Crystal & Symmetry & Case & Theory & Remark & e²Qq/h of ¹¹⁵In [MHz] & net unpaired spin inside the atomic Voronoi polyhedron [electrons] \\
\hline
bixbyite indium oxide & - & $\mathrm{V_{In}}$, charge -2, spin 1/2, on the In site with 6 O at a mean 2.19 Å, about C1 symmetry, nucleus: In with 6 O at 2.15 to 2.20 Å, 2.2 Å from the atom with the most spin & DD-PBE0 on HSE06 geometries & this charge is never the stable one & 171 & -0.006 \\
InGaZnO4 & P2/m & Zn on In's site, Ga and Zn ordered in rows, charge 0, spin 1/2, on the In site with 6 O at a mean 2.19 Å, about C2h symmetry, nucleus: In with 6 O at 2.16 to 2.23 Å, 2.18 Å from the atom with the most spin, mean of 2 alike & r2SCAN on HSE06 geometries & - & 179 & -0.003 \\